First-principles data

We ran r2SCAN on Ba4Zn5As2O6 (I4/mmm) and found that its mass density is 6.24 g/cm^3, its signed distance to the hull of all other phases (positive above) is 104 meV per atom, its cohesive energy is 3.99 eV atom⁻¹ and its density of states at the Fermi level is 0.04 per eV per atom.
When ThAsPo$_2$ (#63) is calculated with r2SCAN+rVV10, the mass density is 9.72 g/cm^3, the signed distance to the hull of all other phases (positive above) is 52 meV per atom, the cohesive energy is 4.43 eV atom⁻¹ and the density of states at the Fermi level is 0.22 per eV per atom.
When Cs$_2$MoO$_2$S$_2$ (#15) is calculated with r2SCAN+rVV10, the mass density is 3.95 g/cm^3, the signed distance to the hull of all other phases (positive above) is -8 meV per atom and the cohesive energy is 4.54 eV atom⁻¹.
When Hg$_2$NbS$_2$ (#36) is calculated with r2SCAN+rVV10, the mass density is 8.39 g/cm^3, the signed distance to the hull of all other phases (positive above) is -12 meV per atom, the cohesive energy is 3.65 eV atom⁻¹ and the density of states at the Fermi level is 0.39 per eV per atom.
We ran r2SCAN on Ba$_2$HfPoO$_6$ (#148) and found that its mass density is 7.99 g/cm^3, its signed distance to the hull of all other phases (positive above) is 20 meV per atom and its cohesive energy is 5.75 eV atom⁻¹.
When NbS2 (P-3m1) is calculated with r2SCAN, the mass density is 4.27 g/cm^3, the signed distance to the hull of all other phases (positive above) is 12 meV per atom, the cohesive energy is 5.31 eV atom⁻¹ and the density of states at the Fermi level is 0.39 per eV per atom. Measurements on NbS2 (phase not stated) find a density of 4.4 g/cm³ and a cohesive energy of 5.68 eV per atom.
When SrMg$_2$Se$_3$ (#36) is calculated with r2SCAN, the mass density is 3.45 g/cm^3, the signed distance to the hull of all other phases (positive above) is 90 meV per atom and the cohesive energy is 3.82 eV atom⁻¹.
We ran r2SCAN on CsTeF$_5$ (#1) and found that its mass density is 4.31 g/cm^3, its signed distance to the hull of all other phases (positive above) is 19 meV per atom and its cohesive energy is 3.62 eV atom⁻¹. Experiment gives CsTeF5 (orthorhombic, Pnma) a density of 4.12 g/cm³ (single crystal, measured density).
When La$_3$Yb (#139) is calculated with r2SCAN, the mass density is 6.66 g/cm^3, the cohesive energy is 3.43 eV atom⁻¹ and the density of states at the Fermi level is 1.55 per eV per atom.
We ran r2SCAN on CaGeN$_2$ (#19) and found that its mass density is 4.48 g/cm^3 and its cohesive energy is 4.69 eV atom⁻¹.
We ran r2SCAN on W2MoMnB4 (#25) and found that its mass density is 11.74 g/cm^3, its signed distance to the hull of all other phases (positive above) is 8 meV per atom, its cohesive energy is 6.63 eV atom⁻¹ and its density of states at the Fermi level is 0.30 per eV per atom.
When Sr$_3$Ti$_3$O$_6$(BO$_3$)$_2$ (#189) is calculated with r2SCAN, the mass density is 4.25 g/cm^3 and the cohesive energy is 6.50 eV atom⁻¹.